Calculated properties

formula	system	functional	remark	result
CHCHCH adspecies on the Al termination of NiAl(100)	-	r²SCAN+rVV10//rev-vdW-DF2	the same calculation in rev-vdW-DF2 missed its lab check	formation energy referenced to gas-phase CH$_4$ and H$_2$ 2.00 eV
fluorine-terminated m-ZrO$_2$(-111) with a F surface density of 18.0 nm⁻²	reaction Zr* + F* + CH4(g) → Zr(CH3)* + HF(g) at a top Zr atom (originally bonded to 6 F; already out on the surface, 6.4 Å from its lattice site), 1.33 nm² supercell with the surface rebuilt	RPBE//r²SCAN+rVV10	not checked against measurements; includes a rearrangement of the surface; the surface has many rebuilt forms, and lower ones may exist; the surface is metastable, as it has a lower form	ΔE of ligand uptake 4.38 eV
aqueous-phase Si–O bond scission in the SiO$_2$ model cluster Si(OSiH$_3$)$_2$F-OSiH$_3$ by H2O with the assistance of F⁻	extra explicit waters: 3, etchant: 1 M, mechanism: associative	LC-ωPBE-D3(BJ)/SMD//B3LYP-D4	this method missed its lab check; in ωB97M-V/SMD it lies below a neighboring minimum, so is no barrier from that side	Gibbs free energy change at 25 °C from the separated reactants to the third transition state (2 H transfers) 48.8 kJ/mol
O vacancy near the amorphous SiO$_2$/β-Ga$_2$O$_3$(-201) interface	6.1 Å into the β-Ga2O3 from interface 1, total charge 0, reaction: the O vacancy + H2 → 2 H on its cations	r²SCAN	one path at one site in one model; the H2 is bound to the site; the start is hardly a minimum; not checked against measurements	energy of the initial state with respect to the neutral site plus free H$_2$ 2.21 eV